Computed values

formula	symmetry	case	functional	remark	E$_{bind}$ (least tightly bound O atom) [eV]	partial atomic volume of the most easily extracted oxygen atom [Å^3]	change in net cell magnetisation due to a single neutral O vacancy [μ_B]
DyAlO3	Pnma	element: O	SCAN	4f moments left out	7.19	1.2	0.00